rev-vdW-DF2 gives Mo(CH2CHCH2) on the (111) surface of molybdenum a shortest adsorbate-surface Mo-Mo bond length of 2.54 Å, a shortest C–Mo bond length between adsorbate and surface of 2.45 Å, a r_max(Mo–C), adsorbate-internal bonds of 2.35 Å, a r_max(C–H), adsorbate-internal bonds of 1.11 Å and an adsorbate C–C bond length of 1.45 Å.
rev-vdW-DF2 predicts that Mo(NH)(PF3)4 adsorbed on the Mo/N-terminated (001) surface of β-Mo2N (remark: some starts fell apart, so it may be short-lived) has a shortest adsorbate-surface Mo-Mo bond length of 2.90 Å, a shortest F–Mo bond length between adsorbate and surface of 2.25 Å, a shortest N–Mo bond length between adsorbate and surface of 2.11 Å, a r_max(Mo–P), adsorbate-internal bonds of 2.33 Å, a r_max(F–P), adsorbate-internal bonds of 1.73 Å and an intramolecular Mo–N bond length of the adsorbed species of 2.29 Å.